formula & system & theory & remark & adsorption energy before reaction (negative if bound) [eV] & reaction energy (from the separated reactants to the separated products) [eV] & reaction energy (from the separated reactants to the adsorbed products, before desorption) [eV] & desorption energy of the gaseous product [eV] \\
\hline
α-cristobalite SiO2(101) with 4.9 single silanols per nm² & reaction O-SiHCl2* + H2O → O-SiCl2(OH)* + H2 (co-reactant's ligand exchange; following O-H* + SiHCl3 → O-SiHCl2* + HCl; the grafted Si is bonded to one O of the surface), 1.63 nm² cell & HSE06-D3(BJ)//r2SCAN+rVV10 with a ωB97M-V cluster correction & not checked against measurements & -0.70 & -1.16 & -1.23 & 0.07 \\